{"formula": "NbMo2Si6", "sg": "C222", "case": "-1% biaxial strain in the (001) plane", "xc": "r2SCAN meta-GGA", "remark": "without LO-TO splitting", "highest-frequency Γ mode without LO–TO splitting [1/cm]": 425}
{"formula": "MgGa2Se4", "sg": "P-42m, #111", "xc": "PET-OMAD-S (machine-learned potential)", "softest optical mode frequency at q = 0 (negative if unstable) [1/cm]": 73.20, "lattice thermal conductivity (κ_xx + κ_yy + κ_zz)/3 at 300 K [W/m-K]": 7.811, "κ_L (⊥ c, 300 K) [W/m-K]": 9.321, "c-axis lattice thermal conductivity at 300 K [W/m-K]": 4.793, "orientation-averaged phonon thermal conductivity at 300 K for isotopically pure material [W/m-K]": 8.056}